We ran r2SCAN-L on a neutral Ca monovacancy (VCa) (next to 12 Al, 1 Ca and 3 La) in Al8Ca3La (R3m) (48-atom cell, from the pure elements) (remark: doubtful: it includes the strain energy of another functional's geometry) and found that its formation energy E_f is 1.7 eV.
When MnFe3PtPd (Pmm2) is calculated with GGA-PBEsol (remark: doubtful), the DOS within ~0.2 eV of E_F is 0.859 states/eV per atom, the spin polarization around the Fermi energy is -18.62 % and the maximum atom-resolved spin moment is 2.809 μB.
When a CaCu2GaGe(100) slab (Imm2) (12.0 Å film) is calculated with HSE (remark: doubtful: it includes the strain energy of another functional's geometry), the γ_surf is 1.0 J/m^2.
When a F6LiSrZn(11-20) slab (P312) (7.7 Å film) is calculated with r2SCAN+D4+SOC, the DOS within ~0.2 eV of E_F is 0.836 states/eV per atom.